Hf1 I6 Li2 (R$\bar{3}$, #148), Te-on-I substitution by r2SCAN+rVV10 -> room-temperature emission bandwidth 0.45 eV, defect electron-phonon coupling strength (Huang-Rhys S) 37.0
O4 Sn2 Th1 (I4/mmm, #139), In-on-Sn substitution by r2SCAN+rVV10 -> room-temperature emission bandwidth 0.38 eV, defect electron-phonon coupling strength (Huang-Rhys S) 10.2